First-principles data

gaseous CH3NCH2CH2N(CH3)2 by ωB97M-V//ωB97X-D3(BJ) (remark: not checked against measurements) => adiabatic EA 0.72 eV
amorphous SiO2 surface with 4.1 OH groups per nm², band of the torsion of OH bonded to Si (one mode per cell) at the reacting site before the step O-H* + O-Hf(C5H5)(NMe2)2* → (O)2Hf(C5H5)(NMe2)* + HNMe2 (earlier: HfCp(NMe2)3 binds at O-H and loses NMe2 as HNMe2), slab model with a cell area of 1.5 nm² by PBEsol (remark: not checked against measurements; one small patch, and a learned potential made the glass; rough, from few k-points) => integrated IR absorption intensity per cell, summed over both in-plane polarisations 94 km/mol
InGaZnO4 in a low-density amorphous state at 5.24 g/cm³, Zn atom (bonded to 4 O; 3.70 Å from the defect) at interstitial H (charge -1; as H on metal; nearest metals Zn at 1.7 Å, Zn at 1.8 Å, In at 3.1 Å, In at 3.4 Å and Zn at 3.7 Å) by r²SCAN (remark: not checked against measurements; a learned potential made the glass; the structure isn't a minimum in HSE06; usually not the lowest form at this charge; includes a lasting rearrangement of the glass; without the cell's charged background, about 0.2 eV higher per unit of positive charge; with the core hole its sign may differ) => Zn 1s XPS binding energy shift (initial-state approximation) referenced to the mean of all Zn sites in the defect-free film -0.39 eV, initial-state ΔBE(Zn 1s) vs. the same atom without the defect 0.18 eV
Si at the (21-31) twin boundary in hcp Ru, substituting for Ru 0.9 Å from the boundary plane, one solute atom per 0.93 nm² by r²SCAN (remark: this method missed its lab check) => energy change on moving the solute from a substitutional site in bulk Ru to the segregation site -1.10 eV
OH-terminated amorphous Al2O3 (7.2 OH nm⁻²), reaction [C2H5O]* + Mo(CO)6 → [C2H5O]Mo(CO)5* + CO at a full inhibitor layer of ethanol (bound by EtOH + OH* → C2H5O* + H2O; 5.4 per nm²), less one molecule per cell,, 1.11 nm² periodic slab, gas held at 10 Pa by transition-state theory on rev-vdW-DF2//r2SCAN+rVV10 (remark: not checked against measurements; one patch of a glass that a learned potential made; the slab has a lower form; with estimated vibrations) => activation energy of the reaction from the adsorbed state, from the local Arrhenius slope at 250 °C 1.94 eV, log10 k_fwd (k_fwd in s⁻¹, adsorbed reactant) at 250 °C -5.6, log10 of the back-reaction rate constant in s⁻¹ at 250 °C 6.7, log10 of the reactive uptake coefficient at 250 °C -17.7
silicon (111), monolayer hydrogen-terminated (one H per top Si atom), after 0.9 H per nm² are replaced by fluorine, in-plane supercell area: 1.15 nm2 by r2SCAN+rVV10 (remark: this method missed its lab check on level shifts) => change in vacuum level on surface modification, aligned to the potential in the slab interior 0.20 eV
gaseous SnH3(NCO)⁻, doublet, anion of: trihydrido(isocyanato)tin by ωB97X-D3(BJ) => minimum Sn–H distance between central atom and ligand 1.735 Å, max. central atom-ligand distance d(Sn-H) 1.828 Å, R_Sn–N 2.353 Å, smallest angle subtended at tin by two bonded hydrogen atoms 99 degrees, largest H–Sn–H bond angle 104 degrees, minimum H-Sn-N angle 92 degrees
O vacancy near the interface of monoclinic HfO2 with its (001) face on amorphous SiO2, 2-coordinated site (all Si) in amorphous SiO2, 1.9 Å away from interface 2 by HISS (remark: one site in one model; shallow levels aren't counted; a nearby site is lower; a lower state of another sort isn't counted) => thermodynamically stable charge state at EF = E_VBM of monoclinic HfO2 2 e, stable charge with the Fermi level at the CBM of monoclinic HfO2 0.00 e
amorphous InGaZnO_x (In/Ga/Zn molar ratio 1/2/1), O atom (bonded to 1 In and 2 Ga; 2.98 Å from the defect) at an O vacancy (charge +2; the missing O was bonded to 1 In and 2 Ga; nearest metals Ga at 2.1 Å, In at 2.4 Å, Ga at 2.5 Å, Ga at 3.2 Å and Ga at 3.4 Å) by HSE06 on r2SCAN geometries (remark: such values missed their lab check; a learned potential made the glass) => ¹⁷O quadrupolar coupling constant C_Q 5.97 MHz
HfO2/GaN(0001) interface with a nearby oxygen vacancy, 2.5 Å inside the a-HfO2 layer, measured from interface 1 with the Ga-face (0001) of GaN, site bonded to 3 Hf atoms by TASK (remark: one site in one model; shallow levels aren't counted; the defect moves or rebonds away from this site; a lower structure may be missing) => stable charge state q at EF = EV (GaN) 2 e, stable charge state at the CBM of GaN 0.00 e
SiClCH3* → CH3* + SiCl* on TiSi2(021) (C49, Si-term., a < c < b) by harmonic transition-state theory on RPBE//rev-vdW-DF2 => base-10 logarithm of the forward reaction rate constant in s⁻¹ at 200 °C -0.7, base-10 logarithm of the forward reaction rate constant in s⁻¹ at 300 °C 1.6, base-10 logarithm of the forward reaction rate constant in s⁻¹ at 400 °C 3.2, log10 of the reverse rate coefficient in s⁻¹ per surface site at 300 °C, for unit coverages of the reacting species -1.1
Zr(NEtMe)4 adsorbed on bare AlN(10-10), 0.59 intact molecules per nm² by r2SCAN+rVV10 (remark: not checked against measurements; partly dissociated, with a bond stretched by over 18%) => adsorption energy (negative if bound) -5.89 eV
isolated neutral Mn–Te atom pair, lowest-lying state found, central collision (b = 0), energy in the centre-of-mass frame by scalar-relativistic r2SCAN (remark: not checked against measurements) => apsis of the collision at 1000 eV 0.616 Å, apsis of the collision at 3000 eV 0.4401 Å
BPSG with an atomic ratio B:P:Si = 3:2:14 (modeled as Si28B6P4O75), reaction Si-O + NH3 → Si-NH2 + H-O of one molecule with one Si-O bond, bond with the minimum transition-state energy among those sampled by PBE0-D3(BJ) on r2SCAN+rVV10 geometries (remark: barely checked against measurements; the glass is a bond-switching model; probably about 0.2 eV too low, to judge by coupled cluster on molecules) => reaction barrier measured from the molecule's most stable state beside the bond 0.63 eV
amorphous indium zinc oxide with an atomic In:Zn ratio of 1:1, O atom (bonded to 3 In and 1 Zn; to 2 In and 2 Zn without the defect; 3.47 Å from the defect) at an O vacancy (charge 0; the missing O was bonded to 2 In and 1 Zn; nearest metals In at 1.7 Å, Zn at 2.0 Å, In at 2.2 Å, In at 3.1 Å and Zn at 3.8 Å) by r²SCAN (remark: not checked against measurements; a learned potential made the glass; with the core hole its sign may differ) => O 1s XPS binding energy shift (initial-state approximation) referenced to the mean of all O sites in the defect-free film 0.19 eV, initial-state ΔBE(O 1s) vs. the same atom without the defect -0.15 eV
the gas-phase reaction Al(CH3)3 + Si(OH)(OSiH3)3 → Al(CH3)2(OH) + Si(CH3)(OSiH3)3, second reactant: a molecular model of a lone silanol; surface modeled: silica by ωB97X-D3(BJ) => length of the newly formed Al–O bond in the first product 1.71 Å, Al-O Mayer BO (bond formed, product 1) 1.19, charge on Al in the first product from Hirshfeld population analysis 0.62 e, r_Si–C (new bond in product 2) 1.84 Å, Mayer bond order of the new Si-C bond in the second product 1.22, q(Si) (Hirshfeld, reaction site, second product) 0.57 e